Computed values

When [TaO(OH)₃(H₂O)₂](aq) + C₂H₈O₇P₂ ⇌ [Ta(C₂H₆O₇P₂)(OH)₃(H₂O)](aq) + 2 H₂O (ligand, in any protonation state: 1-hydroxyethane-1,1-diphosphonate) is calculated with LC-ωPBE-D3(BJ)/SMD//B3LYP-D4 with no outer waters (remark: not checked against measurements, and ωB97M-V/SMD's mean absolute error on binding constants is 8.1 log units), the decimal logarithm of the equilibrium constant K at 25 °C is 19.6.
When the substitution step from [NbOF₂(OH)(H₂O)₂] + HF to [NbOF₃(H₂O)₂] + H₂O in water is calculated with ωB97M-V/C-PCM//B3LYP-D4 with no outer waters (remark: not checked against measurements, and ωB97M-V/SMD's mean absolute error on binding constants is 8.1 log units), the decimal logarithm of the equilibrium constant K at 25 °C is 6.6.
We ran r2SCAN-D4/SMD//B3LYP-D4 with 12 explicit outer waters on [Ti(OH)₄(H₂O)₂](aq) + C₃H₆O₃ ⇌ [Ti(C₃H₄O₃)(OH)₂(H₂O)₂](aq) + 2 H₂O (ligand, in any protonation state: L-lactate) (remark: not checked against measurements, and ωB97M-V/SMD's mean absolute error on binding constants is 1.8 log units) and found that its decimal logarithm of the equilibrium constant K at 25 °C is 14.0.
We ran ωB97M-V/SMD//B3LYP-D4 with 12 explicit outer waters on [Hf(OH)₆]²⁻ + H⁺ + Cl⁻ ⇌ [HfCl(OH)₅]²⁻ + H₂O in water (remark: not checked against measurements, and ωB97M-V/SMD's mean absolute error on binding constants is 1.8 log units; a structure keeps a stray imaginary mode) and found that its decimal logarithm of the equilibrium constant K at 25 °C is 5.5 and its standard molar Gibbs energy of reaction at 25 °C is -31.6 kJ mol⁻¹.
We ran PBE0-D3(BJ)/SMD//B3LYP-D4 with 12 explicit outer waters on the aqueous-phase addition reaction [MoO₂F₄]²⁻ + HF → [MoOF₅(OH)]²⁻ (remark: not checked against measurements, and ωB97M-V/SMD's mean absolute error on binding constants is 1.8 log units) and found that its decimal logarithm of the equilibrium constant K at 25 °C is -18.3.
We ran ωB97M-V/SMD//B3LYP-D4 with no outer waters on the formation of [MoF₅(OH)]⁻ and H₂O from [MoOF₄(H₂O)]⁻ and HF in aqueous media (remark: not checked against measurements, and ωB97M-V/SMD's mean absolute error on binding constants is 8.1 log units) and found that its decimal logarithm of the equilibrium constant K at 25 °C is -9.6 and its standard molar Gibbs energy of reaction at 25 °C is 54.6 kJ mol⁻¹.
We ran DLPNO-CCSD(T)/CBS//B3LYP-D4 plus ωB97M-V/SMD solvation with no outer waters and a literature proton hydration energy on the complexation of [VO₂Cl(H₂O)₃] by Cl⁻ in water that consumes H⁺ and yields [VOCl₂(OH)(H₂O)₂] plus H₂O (remark: not checked against measurements, and ωB97M-V/SMD's mean absolute error on binding constants is 8.1 log units) and found that its decimal logarithm of the equilibrium constant K at 25 °C is 1.4.
We ran ωB97M-V/SMD//B3LYP-D4 with no outer waters on the aqueous equilibrium [MoO3(C2H4NO2)(H2O)]⁻ + C2H5NO2 ⇌ [MoO3(C2H4NO2)(C2H5NO2)]⁻ + H2O (ligand, in any protonation state: glycinate) (remark: not checked against measurements, and ωB97M-V/SMD's mean absolute error on binding constants is 8.1 log units) and found that its decimal logarithm of the equilibrium constant K at 25 °C is 1.1 and its standard molar Gibbs energy of reaction at 25 °C is -6.4 kJ mol⁻¹.
When [Ti(C₆H₄O₂)(OH)₂(H₂O)₂](aq) + C₆H₆O₂ ⇌ [Ti(C₆H₄O₂)₂(H₂O)₂](aq) + 2 H₂O (ligand, in any protonation state: catecholate) is calculated with ωB97M-V/SMD//B3LYP-D4 with no outer waters (remark: not checked against measurements, and ωB97M-V/SMD's mean absolute error on binding constants is 8.1 log units), the decimal logarithm of the equilibrium constant K at 25 °C is 1.6 and the standard molar Gibbs energy of reaction at 25 °C is -9.1 kJ mol⁻¹.
When [SnCl₂(OH)₄]²⁻ + H⁺ + Cl⁻ ⇌ [SnCl₃(OH)₃]²⁻ + H₂O in water is calculated with ωB97M-V/C-PCM//B3LYP-D4 with no outer waters and a literature proton hydration energy (remark: not checked against measurements, and ωB97M-V/SMD's mean absolute error on binding constants is 8.1 log units), the decimal logarithm of the equilibrium constant K at 25 °C is 8.3.
We ran LC-ωPBE-D3(BJ)/SMD//B3LYP-D4 with no outer waters on the aqueous equilibrium [B(OH)4]⁻ + C6H6O2 ⇌ [B(C6H4O2)(OH)2]⁻ + 2 H2O (ligand, in any protonation state: catecholate) (remark: not checked against measurements, and ωB97M-V/SMD's mean absolute error on binding constants is 8.1 log units) and found that its decimal logarithm of the equilibrium constant K at 25 °C is 7.5.
We ran r2SCAN-D4/SMD//B3LYP-D4 with 12 explicit outer waters on the substitution step from [MoOF₃(OH)(H₂O)] + HF to [MoOF₄(H₂O)] + H₂O in water (remark: not checked against measurements, and ωB97M-V/SMD's mean absolute error on binding constants is 1.8 log units; a species often fell apart among outer waters) and found that its decimal logarithm of the equilibrium constant K at 25 °C is -4.3.
When the aqueous equilibrium [SiO2(OH)2]²⁻ + C2H5NO2 + H2O ⇌ [Si(C2H4NO2)(OH)5]²⁻ (ligand, in any protonation state: glycinate) is calculated with PBE0-D3(BJ)/SMD//B3LYP-D4 with no outer waters (remark: not checked against measurements, and ωB97M-V/SMD's mean absolute error on binding constants is 8.1 log units), the decimal logarithm of the equilibrium constant K at 25 °C is -1.7.
We ran r2SCAN-D4/SMD//B3LYP-D4 with no outer waters on the aqueous-phase association [NbF₄(OH)(H₂O)] + HF ⇌ [NbF₅(H₂O)₂] (remark: not checked against measurements, and ωB97M-V/SMD's mean absolute error on binding constants is 8.1 log units) and found that its decimal logarithm of the equilibrium constant K at 25 °C is 3.4.
When the addition of H⁺ and CH₃O₃S⁻ to [Ti(OH)₄(H₂O)₂](aq) with loss of H₂O to produce [Ti(CH₃O₃S)(OH)₃(H₂O)₂](aq) (ligand, in any protonation state: methanesulfonate) is calculated with ωB97M-V/SMD//B3LYP-D4 with 12 explicit outer waters (remark: not checked against measurements, and ωB97M-V/SMD's mean absolute error on binding constants is 1.8 log units), the decimal logarithm of the equilibrium constant K at 25 °C is 6.9 and the standard molar Gibbs energy of reaction at 25 °C is -39.7 kJ mol⁻¹.
When the aqueous equilibrium [AsO2(OH)2]⁻ + C2H2O4 ⇌ [As(C2O4)(OH)4]⁻ (ligand, in any protonation state: oxalate) is calculated with ωB97M-V/SMD//B3LYP-D4 with 12 explicit outer waters (remark: not checked against measurements, and ωB97M-V/SMD's mean absolute error on binding constants is 1.8 log units), the decimal logarithm of the equilibrium constant K at 25 °C is 0.6 and the standard molar Gibbs energy of reaction at 25 °C is -3.3 kJ mol⁻¹.